V_O–H complex near the o-Hf0.5Zr0.5O2(100)/a-SiO2 interface, d = 5.9 Å from interface 1, in the o-Hf0.5Zr0.5O2 region | HISS (remark: one site in one model; a metastable level in HSE06; the same calculation in HSE06 missed its lab check) | (+1/0) charge transition level above the VBM of orthorhombic Hf0.5Zr0.5O2: 5.63 eV | (0/-1) charge transition level above the VBM of orthorhombic Hf0.5Zr0.5O2: 5.59 eV